compound; symmetry; theory; aggregate shear-wave velocity V_S [km s⁻¹]; Debye temperature from elastic constants [K]
Bi4O4TeSe; Cmmm, no. 65; PET-OMAD-S (machine-learned potential); 1.750; 218.8